crystal & space group & case & functional & remark & γ_surf [J/m²] & experimental value \\
\hline
VCo3 & Pm-3m & (111) surface, 4.0 Å film & PET-OMat-S (machine-learned potential) & - & 2.42 & - \\
tetragonal CaRhIrSn2 & P4/nmm & (100) facet, thickness t = 6.6 Å & r²SCAN & - & 1.10 & - \\
cubic YGaF6 & Fm-3m & (001) facet, thickness t = 4.1 Å & SevenNet-l3i5 (machine-learned potential) & - & 0.75 & - \\
orthorhombic Sr2Ir2CuSi3 & Amm2 & (010) facet, thickness t = 6.3 Å & HSE06 & doubtful: it includes the strain energy of another functional's geometry & 1.36 & - \\
Ca3Pd2Sn3 & C2/m & (010) surface, 4.6 Å film & AM05 & doubtful: it includes the strain energy of another functional's geometry & 1.08 & - \\
tetragonal Pd3Te & I-4 & (110) facet, thickness t = 14.4 Å & HSE06 & doubtful: it includes the strain energy of another functional's geometry & 0.59 & - \\
monoclinic Ca3Ir2B & C2/c & (100) facet, thickness t = 9.0 Å & HSE06 & doubtful: it includes the strain energy of another functional's geometry & 1.05 & - \\
monoclinic KLiZnTe2 & C2/m & (100) facet, thickness t = 12.0 Å & LDA & doubtful: it includes the strain energy of another functional's geometry & 0.41 & - \\
monoclinic AuCu2In4 & C2/m & (100) facet, thickness t = 10.7 Å & PET-MAD-S 1.6 (machine-learned potential) & - & 0.94 & - \\
tetragonal strontium lanthanum gallate & I4mm & (100) facet, thickness t = 9.6 Å & HSE06 & - & 1.12 & - \\
tetragonal iridium dioxide & P42/mnm & (100) facet, thickness t = 6.7 Å & PET-OMat-S (machine-learned potential) & - & 1.79 & - \\
tetragonal CsNaSb & I4/mmm & (100) facet, thickness t = 10.9 Å & PET-MAD-S 1.6 (machine-learned potential) & - & 0.35 & - \\
monoclinic RuIr3Co & C2/m & (001) facet, thickness t = 10.1 Å & GGA-PBEsol & - & 3.22 & - \\
LaY2In6 & P6/mmm & (10-10) surface, 7.4 Å film & PET-OMAD-S (machine-learned potential) & - & 0.73 & - \\
tetragonal Fe4Pt3Ni & P4/mmm & (110) facet, thickness t = 7.5 Å & LDA & doubtful: it includes the strain energy of another functional's geometry & 2.99 & - \\
CaPdMnGe2 & I-4m2 & (100) surface, 8.3 Å film & HSE06 & doubtful: it includes the strain energy of another functional's geometry & 1.17 & - \\
rhombohedral Co3Ni2 & R-3m & (11-20) facet, thickness t = 6.1 Å & MEAM (force field) & - & 2.04 & - \\
tetragonal YCo4Sn2Ge4 & I-42m & (001) facet, thickness t = 8.3 Å & r²SCAN & - & 1.30 & - \\
cubic Mg2YAg & F-43m & (110) facet, thickness t = 5.0 Å & GGA-PBEsol & - & 0.98 & - \\
orthorhombic aluminium oxide & Cmc21 & (100) facet, thickness t = 14.6 Å & r²SCAN & - & 1.99 & Al2O3 (phase not stated): mean surface energy 0.905 J/m² (polycrystal) \\
orthorhombic Co3PdNi & Cmcm & (010) facet, thickness t = 11.2 Å & GGA-PBEsol & - & 2.00 & - \\
hexagonal YPtP & P-6m2 & (11-20) facet, thickness t = 12.2 Å & LDA & doubtful: it includes the strain energy of another functional's geometry & 1.76 & - \\
cubic LaAgInGa & F-43m & (110) facet, thickness t = 5.0 Å & HSE12+SOC & doubtful: it includes the strain energy of another functional's geometry & 0.76 & - \\
Mg3WN3 & Cmcm & (001) surface, 4.4 Å film & GGA-PBEsol & - & 1.03 & - \\